Simulation summary

Compound	Space group	System	Method	Remark	ΔE_f [eV/atom]
CdHgZn2S4 (cadmium mercury zinc sulfide)	P3m1	periodic 1/1 multilayer	PET-MAD-S 1.6+D3(BJ) (machine-learned potential)	-	-0.8
V3Ni	Pm-3n	-	rSCAN	doubtful: it includes the strain energy of another functional's geometry	-0.2
YScIn2Al2N6	P3m1	periodic 1/1 multilayer	DFT-PBE	doubtful: it includes the strain energy of another functional's geometry	-0.7
YTaSi2 (yttrium tantalum silicide)	Pmc21	-	DFT (r2SCAN)	-	-0.5